Q: What does a mean-field microkinetic model on r²SCAN+rVV10//rev-vdW-DF2 (worse than guessing on published processes) give for two-step (AB) thermal ALD of Mo on single-crystal Mo(110), A = MoO$_{2}$Cl$_{2}$, B = NH$_{3}$ (doses: 10 Pa for 2 s then 100 Pa for 10 s, with 5 s purges) (remark: this model missed its lab check; saturation is unsure, as dense layers rebuild the surface; no growth of Mo, with solid MoO2 favoured; that may be false, as this functional puts deposition too far uphill)?
A: The net number of Mo atoms deposited per unit area per cycle at 400 °C is 0.00 atoms/nm².

Q: What does a mean-field microkinetic model on rev-vdW-DF2 (worse than guessing on published processes) give for thermal ALD of MoSi2 on Si-terminated tetragonal MoSi2(112) from MoF5, then SiH4, then H2 (doses: 10 Pa for 2 s then 100 Pa for 10 s then 100 Pa for 10 s, with 5 s purges) (remark: this model missed its lab check; growth from the precursor alone may be false; saturation is unsure, as dense layers rebuild the surface; by-products leave only because the model's crowding weakens their binding; unlimited, CVD-like growth from an endless supply of gas, off the film's composition; the outcome rests on a by-product's vapour pressure, which is very unsure)?
A: The net number of Mo atoms deposited per unit area per cycle at 100 °C is 2100 atoms/nm² and the net number of Si atoms deposited per unit area per cycle at 100 °C is 0.00 atoms/nm².

Task: estimate the a mean-field microkinetic model on r²SCAN+rVV10//rev-vdW-DF2 (worse than guessing on published processes) result for thermally activated (plasma-free) ALD of Mo$_{3}$Si on Mo$_{3}$Si(110) with Si termination, exposures in the order MoCl$_{5}$, SiHCl$_{3}$, H$_{2}$ (doses: 10 Pa for 2 s then 100 Pa for 10 s then 100 Pa for 10 s, with 5 s purges) (remark: this model missed its lab check; some by-products' volatility is assumed; no growth of Mo3Si; that may be false, as this functional puts deposition too far uphill; the amount may depend on the film's assumed reach).
Answer: net number of Mo atoms deposited per unit area per cycle at 100 °C 0.00 atoms/nm², net number of Si atoms deposited per unit area per cycle at 100 °C 0.00 atoms/nm², net number of Mo atoms deposited per unit area per cycle at 200 °C 0.00 atoms/nm², net number of Si atoms deposited per unit area per cycle at 200 °C 0.00 atoms/nm², net number of Mo atoms deposited per unit area per cycle at 300 °C 0.061 atoms/nm² and net number of Si atoms deposited per unit area per cycle at 300 °C 0.12 atoms/nm²